Calculated properties

crystal; symmetry; case; theory; result
RuAl7; Cmmm; -; r²SCAN; density of states N(E) averaged over approximately EF ± 0.2 eV 0.450 states/eV per atom
Ba2HgIn; Fm-3m; -; r²SCAN; "density of states N(E) averaged over approximately EF ± 0.2 eV 0.822 states/eV per atom; average Fermi velocity 4.529 10⁵ m/s"
Sc3Bi2; R-3m; -; PBEsol; density of states N(E) averaged over approximately EF ± 0.2 eV 1.075 states/eV per atom
MgRuGa; Cmcm; -; r²SCAN+SOC; density of states N(E) averaged over approximately EF ± 0.2 eV 0.424 states/eV per atom
AuInSn; F-43m; -; r²SCAN+D3(BJ); "density of states N(E) averaged over approximately EF ± 0.2 eV 0.318 states/eV per atom; average Fermi velocity 11.37 10⁵ m/s"
L11 PtPd; -; -; r²SCAN; "density of states N(E) averaged over approximately EF ± 0.2 eV 1.799 states/eV per atom; average Fermi velocity 3.573 10⁵ m/s; orientationally averaged unscreened plasma frequency 7.654 eV; ħω_p,ab 7.897 eV; ħω_p,c 7.142 eV; (ρλ)_avg over directions 4.501 10⁻¹⁶ Ω m²"
SrNi2Si2; I4/mmm; -1.2% biaxial strain in the (001) plane; LDA (VWN); density of states N(E) averaged over approximately EF ± 0.2 eV 0.586 states/eV per atom
Zr3TaN; Pm-3m; on the lattice of Ti3TaN; PBEsol; "density of states N(E) averaged over approximately EF ± 0.2 eV 0.486 states/eV per atom; orientationally averaged unscreened plasma frequency 5.803 eV; (ρλ)_avg over directions 9.219 10⁻¹⁶ Ω m²"
LaRh2Zn2B; P4/mmm; -; mBEEF; density of states N(E) averaged over approximately EF ± 0.2 eV 0.274 states/eV per atom
V4CoAg; P4/mmm; -; PBEsol+SOC; density of states N(E) averaged over approximately EF ± 0.2 eV 1.138 states/eV per atom
ZnNbF6; P312; at 5 GPa; MS1; density of states N(E) averaged over approximately EF ± 0.2 eV 1.243 states/eV per atom
YPdAlSi2; I-4m2; -; BEEF-vdW; density of states N(E) averaged over approximately EF ± 0.2 eV 0.353 states/eV per atom